r2SCAN+rVV10 run on SrYAgTe3 (Cmcm, no. 63) (remark: has imaginary modes) finished: most negative vibrational frequency of the lattice = -9 cm^-1, phonon cutoff frequency = 186 cm^-1, highest LO phonon frequency at Γ = 186 cm^-1
r2SCAN+rVV10 run on Sr2P2Se6 (R-3) (remark: has imaginary modes) finished: most negative vibrational frequency of the lattice = -14 cm^-1, phonon cutoff frequency = 497 cm^-1